Relaxed structures from a DFT study of these cases:
- MoF6 adsorbed on a full inhibitor layer of butanethiol (bound by BuSH → C4H9S* + ½ H2; 5.9 per nm²) on bare Mo(110)
- the reaction MoF6 → MoF4* + F* + F* at a full inhibitor layer of butanethiol (bound by BuSH → C4H9S* + ½ H2; 5.9 per nm²) on bare Mo(110)
- the reaction MoF6 → MoF5* + F* at a full inhibitor layer of butanethiol (bound by BuSH → C4H9S* + ½ H2; 5.9 per nm²) on bare Mo(110)
- the reaction [C4H9S]* + MoF6 → F* + [C4H9S]MoF5* at a full inhibitor layer of butanethiol (bound by BuSH → C4H9S* + ½ H2; 5.9 per nm²) on bare Mo(110)
- MoF6 adsorbed on a full inhibitor layer of butanethiol (bound by BuSH → C4H9S* + ½ H2; 5.9 per nm²), less one molecule per cell, on bare Mo(110)
- the reaction MoF6 → MoF4* + F* + F* at a full inhibitor layer of butanethiol (bound by BuSH → C4H9S* + ½ H2; 5.9 per nm²), less one molecule per cell, on bare Mo(110)

They can include metastable forms and reference structures, such as a clean host or a free molecule. Learned potentials proposed many of the starting structures, and made any amorphous part.

A slab (C32H72Mo88S8), relaxed in r2SCAN+rVV10 with the first 44 atoms held:
200
Lattice="12.9631 0 0 -6.1003 11.8623 0 0 0 27.5" pbc="T T F"
Mo 6.482 0 6
Mo 9.15 0.539 6
Mo 11.819 1.078 6
Mo 1.525 1.618 6
Mo 4.194 2.157 6
Mo 6.863 2.696 6
Mo 9.532 3.235 6
Mo -0.762 3.774 6
Mo 1.906 4.314 6
Mo 4.575 4.853 6
Mo 7.244 5.392 6
Mo -3.05 5.931 6
Mo -0.381 6.47 6
Mo 2.288 7.01 6
Mo 4.957 7.549 6
Mo 7.625 8.088 6
Mo -2.669 8.627 6
Mo 0 9.166 6
Mo 2.669 9.706 6
Mo 5.338 10.245 6
Mo -4.957 10.784 6
Mo -2.288 11.323 6
Mo 0 0 8.223
Mo 2.669 0.539 8.223
Mo 5.338 1.078 8.223
Mo 8.007 1.618 8.223
Mo 10.676 2.157 8.223
Mo 0.381 2.696 8.223
Mo 3.05 3.235 8.223
Mo 5.719 3.774 8.223
Mo 8.388 4.314 8.223
Mo -1.906 4.853 8.223
Mo 0.763 5.392 8.223
Mo 3.431 5.931 8.223
Mo 6.1 6.47 8.223
Mo 8.769 7.01 8.223
Mo -1.525 7.549 8.223
Mo 1.144 8.088 8.223
Mo 3.813 8.627 8.223
Mo 6.482 9.166 8.223
Mo -3.813 9.706 8.223
Mo -1.144 10.245 8.223
Mo 1.525 10.784 8.223
Mo 4.194 11.323 8.223
Mo 9.155 0.55 10.448
Mo 11.813 1.108 10.442
Mo 1.896 4.354 10.418
Mo 7.255 5.362 10.434
Mo -0.382 6.474 10.45
Mo 7.608 8.089 10.44
Mo -2.667 8.603 10.431
Mo 2.674 9.72 10.39
Mo 5.353 10.23 10.447
Mo 0.397 11.857 10.445
Mo 1.54 1.621 10.47
Mo 4.182 2.17 10.459
Mo 6.822 2.709 10.457
Mo 9.532 3.223 10.455
Mo -0.771 3.761 10.471
Mo 4.551 4.867 10.462
Mo 9.915 5.907 10.466
Mo 2.292 7.029 10.463
Mo 4.974 7.551 10.453
Mo 0.012 9.165 10.457
Mo -4.956 10.773 10.46
Mo -2.275 11.342 10.504
Mo 6.871 11.834 12.539
Mo 8.054 1.624 12.573
Mo 0.424 2.781 12.629
Mo 3.063 3.301 12.605
Mo -1.933 4.845 12.619
Mo 0.816 5.426 12.568
Mo 6.13 6.461 12.568
Mo 8.767 6.975 12.596
Mo -1.479 7.54 12.64
Mo 1.141 8.065 12.588
Mo 3.79 8.66 12.562
Mo -3.79 9.668 12.602
Mo -1.208 10.127 12.632
Mo 1.523 10.748 12.627
Mo 4.182 11.294 12.576
Mo 2.618 0.498 12.713
Mo 5.77 3.773 12.7
Mo 8.375 4.288 12.662
Mo 3.427 5.938 12.67
Mo 5.422 1.036 12.752
Mo 10.74 2.146 12.769
Mo 6.479 9.169 12.789
S 5.056 7.713 14.338
S 9.362 0.807 14.403
S 3.814 1.924 14.356
S -5.199 10.624 14.4
S -0.028 11.206 14.401
S -2.755 6.469 14.48
S -0.638 2.26 14.73
S 7.144 3.719 14.734
H 7.397 6.017 15.483
H -2.18 8.565 15.525
H -0.355 4.544 15.555
C -2.552 7.622 15.939
C -0.758 3.622 15.983
C 7.097 5.088 15.979
H 3.831 5.875 16.042
H 6.071 10.76 16.027
H 9.443 2.47 16.081
C 7.156 10.848 16.136
C 9.212 1.407 16.151
C 4.086 2.21 16.159
H -1.82 3.783 16.194
C 4.9 7.738 16.184
H 1.997 10.364 16.226
C -0.03 11.073 16.245
H 5.172 2.171 16.286
H 3.759 3.239 16.331
H 6.056 5.176 16.301
H -3.578 7.783 16.275
H 0.522 0.026 16.379
H 8.145 1.324 16.376
H 4.685 8.777 16.448
H 2.838 7.231 16.522
H 0.805 9.111 16.502
H -1.025 10.732 16.537
H 6.214 0.23 16.612
H 5.884 7.465 16.571
H 3.509 0.204 16.667
C 3.826 6.78 16.667
H -0.641 7.022 16.714
H 9.035 4.631 16.769
H 7.541 8.855 16.836
C 1.059 10.149 16.752
H 11.111 0.757 16.902
C 3.356 1.221 17.043
H 2.278 1.403 16.986
H 1.069 3.168 17.003
C 8.009 4.741 17.143
C -1.682 7.094 17.056
C 10.058 0.713 17.192
C -0.004 3.186 17.229
C 7.699 9.887 17.168
H -1.991 6.078 17.321
H -4.182 10.021 17.278
H 3.69 11.515 17.257
H -0.281 2.153 17.477
H 7.721 3.764 17.552
H 8.34 6.739 17.86
H -1.511 9.021 17.995
H 2.755 4.653 18.066
C 4.044 6.389 18.126
H 0.117 5.073 18.247
H 4.983 5.832 18.198
C 7.989 5.781 18.257
C -1.783 7.998 18.283
C 1.251 10.309 18.259
C -0.253 4.066 18.446
H 3.292 9.584 18.352
H 5.919 9.974 18.366
H 4.91 1.13 18.524
C 3.831 1.321 18.49
C 9.854 1.394 18.547
H 10.204 2.429 18.474
C 6.997 10.121 18.504
H 1.517 11.35 18.475
H -1.334 4.166 18.598
H 6.957 5.949 18.581
H -2.831 8.044 18.601
H 2.076 8.339 18.593
C 2.914 5.543 18.682
H 1.972 6.097 18.693
H 4.179 7.288 18.737
H 8.78 1.459 18.759
H 3.692 2.349 18.846
C 2.32 9.379 18.81
H 0.302 10.126 18.774
H 7.119 11.174 18.778
H -2.848 11.181 19.079
H 9.872 5.218 19.168
H 0.132 7.49 19.163
C 3.109 0.351 19.412
H 2.034 0.549 19.422
H 7.337 8.181 19.411
H 11.635 0.639 19.522
C 8.831 5.376 19.458
C -0.919 7.548 19.453
H 1.446 3.306 19.562
C 7.495 9.238 19.638
C 10.559 0.688 19.696
C 0.383 3.505 19.711
H 3.117 5.214 19.703
H -1.219 6.559 19.805
H -4.4 9.385 19.813
H 4.098 11.525 19.808
H 8.466 4.441 19.89
H 2.43 9.479 19.892
H -0.091 2.563 19.996
H 8.816 6.138 20.24
H -0.993 8.239 20.295
H 3.471 0.425 20.439
H 10.397 1.207 20.643
H 0.288 4.194 20.553
H 6.972 9.461 20.57

A slab (C32F6H72Mo89S8, net moment 1.1 μB), relaxed in r2SCAN+rVV10 with the first 44 atoms held:
207
Lattice="12.9631 0 0 -6.1003 11.8623 0 0 0 30" pbc="T T F"
Mo 6.482 0 6
Mo 9.15 0.539 6
Mo 11.819 1.078 6
Mo 1.525 1.618 6
Mo 4.194 2.157 6
Mo 6.863 2.696 6
Mo 9.532 3.235 6
Mo -0.762 3.774 6
Mo 1.906 4.314 6
Mo 4.575 4.853 6
Mo 7.244 5.392 6
Mo -3.05 5.931 6
Mo -0.381 6.47 6
Mo 2.288 7.01 6
Mo 4.957 7.549 6
Mo 7.625 8.088 6
Mo -2.669 8.627 6
Mo 0 9.166 6
Mo 2.669 9.706 6
Mo 5.338 10.245 6
Mo -4.957 10.784 6
Mo -2.288 11.323 6
Mo 0 0 8.223
Mo 2.669 0.539 8.223
Mo 5.338 1.078 8.223
Mo 8.007 1.618 8.223
Mo 10.676 2.157 8.223
Mo 0.381 2.696 8.223
Mo 3.05 3.235 8.223
Mo 5.719 3.774 8.223
Mo 8.388 4.314 8.223
Mo -1.906 4.853 8.223
Mo 0.763 5.392 8.223
Mo 3.431 5.931 8.223
Mo 6.1 6.47 8.223
Mo 8.769 7.01 8.223
Mo -1.525 7.549 8.223
Mo 1.144 8.088 8.223
Mo 3.813 8.627 8.223
Mo 6.482 9.166 8.223
Mo -3.813 9.706 8.223
Mo -1.144 10.245 8.223
Mo 1.525 10.784 8.223
Mo 4.194 11.323 8.223
Mo 9.155 0.535 10.421
Mo 11.813 1.114 10.436
Mo 9.52 3.228 10.429
Mo 1.881 4.35 10.431
Mo 7.235 5.363 10.441
Mo 9.912 5.921 10.45
Mo 7.602 8.095 10.435
Mo -2.679 8.597 10.398
Mo -0.009 9.184 10.417
Mo 2.682 9.692 10.443
Mo -4.945 10.798 10.445
Mo 0.419 11.843 10.429
Mo 1.542 1.641 10.499
Mo 4.194 2.171 10.465
Mo 6.821 2.711 10.463
Mo -0.781 3.76 10.466
Mo 4.557 4.841 10.459
Mo -0.395 6.485 10.456
Mo 2.307 7.029 10.457
Mo 4.961 7.532 10.51
Mo 5.349 10.205 10.459
Mo -2.283 11.351 10.491
Mo 8.066 1.626 12.545
Mo -1.252 10.127 12.512
Mo 4.256 11.275 12.541
Mo 0.018 0.005 12.568
Mo 2.936 3.36 12.625
Mo 8.377 4.292 12.646
Mo -1.968 4.83 12.575
Mo 0.75 5.42 12.589
Mo 6.104 6.446 12.605
Mo 8.774 6.989 12.558
Mo 1.086 8.149 12.553
Mo -3.79 9.662 12.586
Mo 2.709 0.537 12.697
Mo 5.565 0.878 12.732
Mo 10.693 2.129 12.695
Mo 5.704 3.722 12.706
Mo 3.429 5.906 12.735
Mo -1.526 7.515 12.699
Mo 6.545 9.232 12.699
Mo 1.585 10.797 12.703
Mo 0.337 2.712 12.764
Mo 3.777 8.606 12.866
S 4.195 2.13 14.217
S 9.14 0.461 14.33
F 1.67 3.232 14.317
S -2.85 6.333 14.44
S 5.559 7.927 14.43
S -4.783 10.971 14.368
S -0.116 11.043 14.393
F 0.011 8.027 14.512
S -0.941 2.034 14.737
S 7.216 3.664 14.686
F 0.614 5.466 14.733
Mo 1.88 7.034 14.696
F 3.459 5.769 14.913
F 2.955 8.754 15.009
H 7.439 5.93 15.546
H -0.957 4.322 15.568
H -2.489 8.349 15.66
C 4.303 2.642 15.988
C -1.014 3.343 16.038
H 3.881 3.65 15.995
C 7.124 4.979 15.982
C -2.752 7.342 15.999
C 8.986 0.964 16.111
H 9.082 2.049 16.052
H 5.384 2.709 16.142
C 5.642 8.36 16.233
C -0.331 10.983 16.228
H 6.717 11.19 16.201
C -5.159 11.287 16.156
H 1.184 0.478 16.298
H 6.07 5.053 16.253
H 5.357 9.414 16.261
H 7.955 0.737 16.388
H -3.782 7.358 16.365
H -1.348 10.619 16.394
H 5.825 0.164 16.544
H 1.058 3.203 16.48
H 10.968 3.236 16.515
H 6.703 8.264 16.483
H 1.699 10.339 16.511
H -0.776 6.796 16.623
H 11.002 0.561 16.7
H 3.713 0.684 16.67
F 1.557 7.065 16.66
H 0.531 9.076 16.75
H 9.028 4.521 16.854
H 3.719 7.669 16.908
H -4.571 9.343 16.868
C 0.709 10.138 16.931
C 3.663 1.722 17.008
C 0.116 3.131 17.029
H 4.973 6.457 16.975
C -1.789 6.814 17.032
C 9.991 0.366 17.071
H 2.605 1.962 17.126
C 4.772 7.517 17.142
H 3.771 11.14 17.126
C 7.978 4.57 17.169
C -4.482 10.39 17.167
H -3.409 10.604 17.219
H -2.05 5.784 17.292
H 0.054 2.116 17.446
H 7.703 3.555 17.482
H 0.228 5.147 17.729
H -1.647 8.728 17.985
H 8.086 6.532 18.053
H 5.452 1.666 18.2
C 0.119 4.15 18.159
H 9.87 2.091 18.347
C -1.828 7.688 18.283
C 4.382 1.858 18.351
C 7.838 5.509 18.361
C 0.711 10.419 18.433
H 6.756 10.404 18.436
C 9.816 1 18.452
C -5.133 10.599 18.533
H 2.218 3.994 18.649
C 5.004 7.845 18.615
H 0.778 11.501 18.605
H 4.31 2.896 18.697
H -0.846 4.123 18.681
H 6.789 5.534 18.675
H -2.837 7.668 18.706
H 8.811 0.781 18.828
H 4.697 8.879 18.81
H 2.814 10.13 18.828
H -5.043 11.655 18.81
H 0.186 7.225 18.911
H 6.072 7.793 18.854
H 1.867 8.651 18.869
H -0.245 10.108 18.867
H 11.862 0.819 19.135
C 1.856 9.708 19.136
H -2.183 11.738 19.076
C 1.249 3.915 19.15
H 9.772 5.07 19.238
H 3.168 6.876 19.232
C -0.816 7.274 19.341
C 3.841 0.913 19.411
H 4.598 5.872 19.415
H 8.253 8.666 19.415
C 10.858 0.544 19.463
C 8.719 5.096 19.532
C 4.222 6.895 19.514
H 2.79 1.12 19.623
H 1.182 2.922 19.605
C -4.561 9.725 19.638
H 4.737 11.322 19.596
H -1.052 6.287 19.745
H -3.489 9.887 19.765
H 8.45 4.098 19.888
H 1.237 4.654 19.955
H -0.801 7.979 20.176
H 1.786 9.792 20.223
H 4.395 1.002 20.347
H 10.689 1.002 20.44
H 8.626 5.787 20.372
H 4.294 7.177 20.567
H -5.049 9.934 20.593
